DFT results

monoclinic Ga₂O₃, Pb_Ga defect, octahedrally coordinated Ga site, q = +1, defect density 1e20 cm⁻³, without phonon-carrier scattering
functional: HSE06 (partly with r2SCAN force constants) + T-matrix and Boltzmann transport
remark: the same calculation in r2SCAN missed its lab check on dopants that give free carriers; the defect's scattering is probably a little low
mean phonon-defect scattering rate from the force-constant change alone (1.5 THz): 0.59 ns⁻¹
mean phonon-defect scattering rate from the force-constant change alone (2 THz): 2.7 ns⁻¹
mean phonon-defect scattering rate from the force-constant change alone (3 THz): 19 ns⁻¹
mean phonon-defect scattering rate from the force-constant change alone (4 THz): 43 ns⁻¹
mean phonon-defect scattering rate from the force-constant change alone (6 THz): 42 ns⁻¹